We ran hybrid DFT (HSE06) on V(O)^{0} (next to 1 Ir and 1 W) in orthorhombic IrWO5 [Amm2] (28-atom simulation cell) and found that its DOS within ~0.4 eV of EF is 0.192 states/eV per atom.
When V(Co)^{0} (8-fold site) in orthorhombic Fe4Co3Ni [Pmmm] (32-atom simulation cell) is calculated with BEEF-vdW, the DOS within ~0.4 eV of EF is 0.912 states/eV per atom, the electron spin polarization in an energy window around EF is -69.98 %, the M_tot per cell is 64.89 μ_B and the max. atomic spin moment ms is 2.759 μ_B.
When VCoSi [P-62m] is calculated with DFT (LDA), the DOS within ~0.4 eV of EF is 1.119 states/eV per atom and the max. atomic spin moment ms is 0.000 μ_B.
When O(i)^{0} in monoclinic Ga4Al4N7As [Cm] (32-atom simulation cell) is calculated with hybrid DFT (HSE06), the DOS within ~0.4 eV of EF is 0.000 states/eV per atom.
We ran hybrid DFT (HSE06) on hexagonal Mg6PtGa2 [P-62m] and found that its DOS within ~0.4 eV of EF is 0.307 states/eV per atom.
We ran DFT (PBEsol) on orthorhombic Ba2Pd3AgIn4 [C222] and found that its DOS within ~0.4 eV of EF is 0.599 states/eV per atom.
When VGa3 [I4/mmm] is calculated with hybrid DFT (HSE06), the DOS within ~0.4 eV of EF is 0.152 states/eV per atom.
We ran WC on monoclinic Ti2TaSi4Ge2 [C2] and found that its DOS within ~0.4 eV of EF is 0.329 states/eV per atom.
When tetragonal Mn3Co4Si [I4/mmm] is calculated with r2SCAN+rVV10, the DOS within ~0.4 eV of EF is 0.541 states/eV per atom, the electron spin polarization in an energy window around EF is 71.67 % and the max. atomic spin moment ms is 3.162 μ_B.
When S(N) in trigonal La9In3N2 [P-3m1] (1 out of 4) is calculated with r2SCAN+D4, the DOS within ~0.4 eV of EF is 0.819 states/eV per atom.
We ran DFT (r2SCAN) on Sb(Mn) in Heusler MnCo2Ge (1 out of 8) and found that its DOS within ~0.4 eV of EF is 0.333 states/eV per atom, its electron spin polarization in an energy window around EF is 58.20 %, its M_tot per cell is 38.19 μ_B and its max. atomic spin moment ms is 3.393 μ_B.
When Pd(Cu) (site 4 of 6) in tetragonal Cu15In4 [P4/mmm] (Pd doping level: 6.67%) is calculated with AM05, the DOS within ~0.4 eV of EF is 0.301 states/eV per atom.
We ran rev-vdW-DF2 on tetragonal Sr2NiPt5Ga8 [I4/mmm] (closely spaced impurity pair) (remark: doubtful) and found that its DOS within ~0.4 eV of EF is 0.447 states/eV per atom.
When P(N) (site 2 of 5) in rhombohedral Hf4Ti3C2N5 [R3m] (P doping level: 20%) is calculated with MS0, the DOS within ~0.4 eV of EF is 0.316 states/eV per atom.
We ran SOGGA on InBiSb2Ga2Te9 [Cm] (remark: doubtful: the average over energy may be far from the value at the Fermi level itself, and can even change the other way) and found that its DOS within ~0.4 eV of EF is 0.373 states/eV per atom.
We ran OFR2 on trigonal Y3NiIn3Si2 [P31m] and found that its DOS within ~0.4 eV of EF is 0.482 states/eV per atom.
We ran DFT (r2SCAN) on hexagonal MgYbGa4 [P-6m2] (remark: doubtful) and found that its DOS within ~0.4 eV of EF is 1.064 states/eV per atom.
We ran DFT (LDA) on a neutral Ag vacancy (site 1 of 4) in Ag9Zn2Al [P4/mmm] (24-atom cell) (remark: doubtful) and found that its DOS within ~0.4 eV of EF is 0.273 states/eV per atom.
We ran DFT (PBEsol) on In(Cu) in triclinic CuWO4 (1 out of 4) (remark: not the ground state) and found that its DOS within ~0.4 eV of EF is 0.264 states/eV per atom, its electron spin polarization in an energy window around EF is -72.58 %, its M_tot per cell is 2 μ_B and its max. atomic spin moment ms is 0.490 μ_B.
We ran HLE17 on monoclinic Ta6WC7 [C2/m] and found that its DOS within ~0.4 eV of EF is 0.384 states/eV per atom.
When triclinic Y4CTe2 [P-1] is calculated with DFT (LDA), the DOS within ~0.4 eV of EF is 0.697 states/eV per atom.
We ran hybrid DFT (HSE06) on V(Nb)^{0} (site 1 of 5) in tetragonal TaNb14Rh [P4/mmm] (32-atom simulation cell) and found that its DOS within ~0.4 eV of EF is 0.943 states/eV per atom.
When trigonal HfRhGe [P31m] is calculated with rVV10, the DOS within ~0.4 eV of EF is 0.586 states/eV per atom.
We ran hybrid DFT (HSE06) on CaMg11Pd [C2/m] and found that its DOS within ~0.4 eV of EF is 0.406 states/eV per atom.
We ran hybrid DFT (HSE06) on rhombohedral Hf8C4N [R-3m] and found that its DOS within ~0.4 eV of EF is 0.268 states/eV per atom.
When hexagonal TiAl2 [P63/mmc] is calculated with hybrid DFT (HSE06), the DOS within ~0.4 eV of EF is 0.287 states/eV per atom.
When a neutral Hf interstitial in Hf2CSi [P63/mmc] (32-atom cell) is calculated with SOGGA, the DOS within ~0.4 eV of EF is 0.383 states/eV per atom.
When YNiO3 [Pnma] is calculated with r2SCAN+rVV10, the DOS within ~0.4 eV of EF is 0.124 states/eV per atom, the electron spin polarization in an energy window around EF is 98.55 % and the max. atomic spin moment ms is 0.966 μ_B. Experiment gives YNiO3 (monoclinic perovskite, P21/c) an ordered moment of 1.4 μB (for Ni, Ni2+ site of charge-disproportionated structure).
When Ti(Mn)^{0} in tetragonal Ti3MnRh2 [P4/mmm] (24-atom simulation cell) is calculated with r2SCAN+rVV10, the DOS within ~0.4 eV of EF is 0.772 states/eV per atom.
When Ti7PtC5 [Cm] (far pair) is calculated with r2SCAN+SOC, the DOS within ~0.4 eV of EF is 0.520 states/eV per atom.
We ran DFT (r2SCAN) on orthorhombic Ag4Sc4Cd3InAl4 [Immm] and found that its DOS within ~0.4 eV of EF is 0.618 states/eV per atom and its alloy formation enthalpy from the Pmmm parent compounds AgScInAl and AgScCdAl is 2.848 meV/atom.
When tetragonal Hf2Ir2CoNiAl2 [P-4m2] is calculated with DFT (r2SCAN), the DOS within ~0.4 eV of EF is 0.417 states/eV per atom, the electron spin polarization in an energy window around EF is 31.28 % and the max. atomic spin moment ms is 1.434 μ_B.